Computed values

CdSe (cadmium selenide) (R3m) was studied in r2SCAN meta-GGA (remark: doubtful), where its relative permittivity ε_r (electronic contribution, averaged over directions) equals 6.477 and its directionally averaged long-wavelength refractive index equals 2.545. Measurements on CdSe (P63mc) find an electronic permittivity of 5.8 (from reflectivity near 600 cm-1, infrared reflection) and a refractive index of 2.56 (low-intensity index).

Within r2SCAN meta-GGA, Cu2ZnSiS4 (Pmn21) (+1.5% biaxial strain in the (001) plane) is found to have a softest optical mode frequency at q = 0 (negative if unstable) of 64.92 cm-1, a relative permittivity ε_r (electronic contribution, averaged over directions) of 6.659 and a directionally averaged long-wavelength refractive index of 2.580.

Sc2MnAuC (scandium manganese gold carbide) (P4/mmm) (at a pressure of 6 GPa) was studied in AM05 (remark: not the ground state), where its electronic DOS in a window of about ±0.2 eV centered on the Fermi energy equals 0.781 states/eV per atom, its spin polarisation near the Fermi level equals -30.89 % and its largest local magnetic moment (spin contribution) equals 2.278 Bohr magnetons.

Within PET-MAD-S 1.6 (machine-learned potential), Hg6S2SeTe3 (P1) is found to have a volume per atom of 31 Å3/atom.

Within SCAN, LaPdIn2 intermetallic (Cmcm) is found to have a calculated band gap of 0.0 eV.

cubic Ca2Sn was studied in r2SCAN meta-GGA, where its volume per atom equals 36 Å3/atom.

Within HSE06 hybrid DFT, MnCo2Sn4 intermetallic (R-3m) is found to have a volume per atom of 17 Å3/atom.

Within SevenNet-l3i5 (machine-learned potential), NiPtAl2 (P4/mmm) (+0.8% uniaxial strain along [001]) (remark: doubtful: it relaxed to a cell whose proportions differ from the given one's by over 8%) is found to have an energy relative to the unstrained structure of 0.249 meV atom⁻¹ and a σ (uniaxial, tension positive) of 0.759 GPa.

In5P2AsSb2 (R3m) was studied in DFT-LDA (remark: doubtful: it includes the strain energy of another functional's geometry), where its formation energy equals -0.1 eV atom⁻¹.

Nb2Si (niobium silicide) (I4/mcm) (in the Mo2Si lattice) was studied in DFT (PBEsol), where its ab-plane electron-phonon resistivity at 300 K equals 37.42 μΩ-cm, its c-axis electron-phonon resistivity at 300 K equals 20.53 μΩ-cm, its electron-phonon coupling constant λ equals 0.440 and its electronic mean free path at T = 300 K equals 4.957 nm.

PbGe7 (I-42m) was studied in DFT (PBEsol) (remark: without LO-TO splitting), where its top zone-centre optical mode equals 271 cm-1.

Within HSE06 hybrid DFT, TiW5Al2C4 (titanium tungsten aluminum carbide) (P3m1) (remark: doubtful: it includes the strain energy of another functional's geometry) is found to have a formation energy of 0.0 eV atom⁻¹.